{"formula": "Ag3SiTe4", "sg": "I-42m, No. 121", "case": "Al substituting for Si (Al_Si), 1-in-5 replacement", "xc": "vdW-DF2", "density of states within about 0.4 eV of the Fermi level [states/eV per atom]": 0.518}